Computed values

Crystal	Case	Method	Remark	IR intensity per cell with the field normal to the surface [km/mol]
hydroxylated (101) face of α-cristobalite SiO<sub>2</sub> with 4.9 OH nm⁻² present as single silanols	band of the C-C stretch of CH2 bonded to C and Si (mixed with the C-C stretch of CH3 bonded to C; skeletal bend at Si bonded to C and three O; the higher in wavenumber of 2 such; one mode per cell) at the reacting site after the step O-H* + Si(nPr)(OMe)3 → O-Si(nPr)(OMe)2* + MeOH, 1.6 nm² cell	rev-vdW-DF2	not checked against measurements; the product may have lower forms	0.4
otherwise hydrogen-terminated Si(110) surface	band of the wag of SiH2 bonded to Cl and Ge (one mode per cell) at the reacting site after the step SiH2Cl2(g) → SiH2Cl* + Cl* (at two bonded surface atoms (bare Ge and bare Ge)), 1.3 nm² cell	r²SCAN+rVV10	not checked against measurements; this method's intensities are noisy on Si and Ge, and weak ones by twofold or more; the product may have lower forms	98